interstitial Ru in amorphous SrTiO$_3$ (charge state +2, ground-state site in each structural model, averaged over models) was studied in r²SCAN (remark: a learned potential made the glass), where its electrons lost by Ru according to Bader charge analysis equals 1.08 e and its net magnetic moment (spin) equals 1 μ_B. Within r²SCAN, an extra Ru atom in amorphous GeO2 (charge 0, mean over cells) (remark: a learned potential made the glass; an electronic state is unsure) is found to have a Q$_{Bader}$(Ru) at the saddle point of the migration path of 0.48 e, a N↑ − N↓ at the saddle point of migration of 2 μ_B, a d$_{min}$(Ru–X), X = any atom, migration saddle point of 2.29 Å and a saddle-point strain energy of the amorphous network during migration of 1.48 eV.